First-principles data

[r2SCAN+rVV10] pristine iridium (111) substrate, surface Ir atom (bonded to 9 Ir, and to C of the adsorbate; 0.1 Å above the adsorbate-free surface's top heavy atom; one of 2 alike) beside intact adsorbed benzene, adsorbed at an areal density of 0.98/nm²: smallest bond length d(Ir–Ir) = 2.71 Å, largest bond length d(Ir–Ir) = 2.76 Å, surface–adsorbate Ir–C bond length = 2.19 Å